compound	system	functional	remark	Arrhenius activation energy for molecular desorption (250 °C) [eV]	log10 of the frequency factor for molecular desorption in s⁻¹ at 250 °C	log10 of the first-order rate constant for molecular desorption in s⁻¹ at 150 °C	log10 of the first-order rate constant for molecular desorption in s⁻¹ at 250 °C
SiOCH, modeled as methylated amorphous SiO2 with 2.8 Si-CH3 and 1.4 OH per nm²	(benzene)(1,3-cyclohexadiene)ruthenium adsorbed on a full inhibitor layer of bis(dimethylamino)dimethylsilane (bound by SiMe2(NMe2)2 + H* → SiC4H12N* + C2H7N; 0.7 per nm²), 1.45 nm² supercell	transition-state theory on r2SCAN+rVV10	not checked against measurements; one patch of a glass that a learned potential made; the slab may have a lower form; with estimated vibrations	0.56	17.9	11.3	12.6